DFT results

compound & case & functional & remark & ΔH_298K for the reaction [eV] \\
\hline
MoI$_{4}$/SiH(CH$_{3}$)$_{3}$ process for Mo, MoI$_{4}$(g) + 4 SiH(CH$_{3}$)$_{3}$(g) → Mo(s) + 4 SiI(CH$_{3}$)$_{3}$(g) + 2 H$_{2}$(g) & - & CCSD(T) with measured sublimation enthalpies & - & -3.55 \\
the reaction Ru(PhEt)(chd)(g) + 10 H2(g) → Ru(s) + C6H6(g) + 8 CH4(g) & PhEt: ethylbenzene, chd: 1,3-cyclohexadiene & ωB97M(2) with measured sublimation enthalpies & the same calculation in ωB97M-V missed its lab check & -7.22 \\
reaction 1/2 [RhCl(CO)2]2(g) + 1/4 N2H4(g) → Rh(s) + 2 CO(g) + 1/4 N2(g) + HCl(g) & - & ωB97M(2) with measured sublimation enthalpies & the same calculation in ωB97M-V missed its lab check & 0.86 \\